Q: What does PBEsol give for In4AlGaSb6 in Pm?
A: The alloy formation enthalpy from the Pm parent compounds In<sub>2</sub>GaSb<sub>3</sub> and In<sub>2</sub>AlSb<sub>3</sub> is 0.325 meV atom⁻¹.